Simulation summary

DFT-r2SCAN run on K₂Na₂ThO₄ (C2/m, #12) finished: ΔHf = -2.32 eV/atom
DFT-PBEsol run on Ba₂Cu₂SO₃ (Fmmm, #69) finished: volume = 17.1 Å³/atom
DFT (LDA) run on ScRhCu₂ (I4/mmm, #139) finished: lowest zone-centre optic mode frequency (negative when imaginary) = 158.0 cm^-1
optPBE-vdW run on RhAsP (P2₁/c, #14) finished: onset energy of strong light absorption (abs. coeff. 10/μm) = 1.107 eV, 589 nm reflectivity = 49.21 %, index of refraction n for 589 nm light = 5.090, optical constant k at λ = 589 nm = 1.731, index of refraction n for 193 nm light = 1.536, optical constant k at λ = 193 nm = 2.356
DFT-PBEsol run on Pt₃Te₈ (R3̄, #148) (remark: without LO-TO splitting) finished: highest-frequency Γ mode without LO–TO splitting = 166 cm^-1
SevenNet-l3i5 (machine-learned potential) run on NaPd3Si2 (Imm2), neutral Na vacancy (site 1 of 2), 36-atom cell, from the pure elements finished: defect formation enthalpy ΔHf = 1.52 eV
MS2 run on (1 0 0)-oriented InAl₄P₂As₃ surface (Imm2, #44), 8.0 Å film (remark: doubtful: it includes the strain energy of another functional's geometry) finished: surface energy per unit area = 0.84 J m-2
AM05 run on TaMoRh₃Co₃ (P6̄m2, #187), neutral molybdenum on the cobalt site, 24-atom cell finished: average DOS within approximately ±0.4 eV of the Fermi level = 0.983 states/eV per atom, spin polarization near EF = -5.05 %, net spin magnetic moment per cell = 3.246 μ_B, highest spin magnetic moment among all atomic sites = 0.496 μ_B
DFT-PBEsol run on ordered Ba₀.₅Ca₀.₅Au₅ (Pmmm, #47) finished: average DOS within approximately ±0.4 eV of the Fermi level = 0.359 states/eV per atom
r2SCAN+D3(BJ) run on HfSeTe (Cm), sheet, 1 layer finished: nearest-neighbor distance averaged over all atoms = 2.734 Å, vertical distance between the top and bottom atoms = 3.709 Å, cell length a = 3.877 Å, length of lattice vector b = 33.51 Å
DFT-r2SCAN run on (0 1 0)-oriented Pt₅Ag surface (Cmmm, #65), 11.8 Å film finished: surface energy per unit area = 2.04 J m-2
DFT (LDA) run on Sc3Pd2 (P4/mbm) (remark: doubtful: it includes the strain energy of another functional's geometry) finished: ΔHf = -0.68 eV/atom
PET-OMAD-S (machine-learned potential) run on HfScGe2Sb2 (Imma) finished: volume = 20.5 Å³/atom
vdW-DF-cx run on (112̄0)-oriented B₂PSb surface (R3m, #160), 10.4 Å film finished: conduction band minimum below the vacuum level = 4.64 eV
DFT-HSE06 run on (0 1 0)-oriented InGeTe₃ surface (P2₁/m, #11), 8.5 Å film finished: calculated energy gap = 0.00 eV
DFT-r2SCAN run on Ca3Pt7Zn2 (C2/m), Al substituting for Zn, 1 in 6 finished: average DOS within approximately ±0.4 eV of the Fermi level = 0.460 states/eV per atom
vdW-DF2 run on Mg₂Zn₅O₇ (C2/m, #12), gallium substituting for zinc (site 1 of 3), 1 in 15 (remark: doubtful: it includes the strain energy of another functional's geometry) finished: substitution energy = 1.26 eV
DFT-r2SCAN run on YSc₃Ni₄ (R3̄m, #166) finished: volume = 16.6 Å³/atom
DFT-PBEsol run on Cs3K3As2 (R-3m) finished: volume = 49.9 Å³/atom
r2SCAN+rVV10 run on Hf₂CoNiSi₂ (R3m, #160), neutral nickel on the silicon site (next to 3 Co and 1 Ni), 24-atom cell finished: average DOS within approximately ±0.4 eV of the Fermi level = 0.570 states/eV per atom, spin polarization near EF = -13.58 %, net spin magnetic moment per cell = 2.557 μ_B, highest spin magnetic moment among all atomic sites = 0.880 μ_B
SG4 run on TiNbCo₄Al₂ (P4̄m2, #115), zirconium substituting for niobium, 1 in 4 finished: substitution energy = -0.35 eV
HSE06+D3(BJ) run on CaCu₂Sb₂O₄Se₂ (C2/m, #12), germanium substituting for antimony, 1 in 8 finished: substitution energy = 0.38 eV
r2SCAN+SOC run on Zr₃IrN (Cmcm, #63), niobium substituting for zirconium (15-fold site), 1 in 18 (remark: doubtful: it includes the strain energy of another functional's geometry) finished: substitution energy = 0.86 eV
DFT-PBEsol run on Lu₄Te₃SO₃ (C2, #5) (remark: doubtful: the k-mesh, or the interpolation on it, may be too coarse) finished: onset energy of strong light absorption (abs. coeff. 10/μm) = 0.838 eV, 589 nm reflectivity = 21.66 %, index of refraction n for 589 nm light = 2.631, optical constant k at λ = 589 nm = 0.499
DFT-HSE06 run on Li₂CdSiS₄ (I4̄, #82), indium substituting for silicon, 1 in 4 (remark: doubtful: it includes the strain energy of another functional's geometry) finished: substitution energy = 2.74 eV
HISS+SOC run on (1 0 0)-oriented NaSr₃Sb₂H surface (Immm, #71), 11.8 Å film finished: calculated energy gap = 0.00 eV
WC run on (1 1 0)-oriented Y₃Zn₂Ga surface (P4/mmm, #123), 7.5 Å film finished: average DOS within approximately ±0.2 eV of the Fermi level = 0.828 states/eV per atom
DFT-r2SCAN run on Ta₂Pd (Fmmm, #69), neutral tantalum-site vacancy, 27-atom cell, Ta-rich finished: defect formation enthalpy ΔHf = 2.78 eV
DFT-PBEsol run on Mg3SiTe (Pm-3m) finished: highest Gamma-point phonon wavenumber of the calculated cell = 469.9 cm^-1
BEEF-vdW run on CrOF₃ (P4₁, #76) finished: highest spin magnetic moment among all atomic sites = 1.050 μ_B
TM run on (1 0 0)-oriented PbFCl-type NdSeF surface, 4.0 Å film finished: conduction band minimum below the vacuum level = 4.78 eV
DFT-HSE06 run on Ba₆Mg₆As₅PH₆ (P31m, #157) finished: ΔHf = -0.94 eV/atom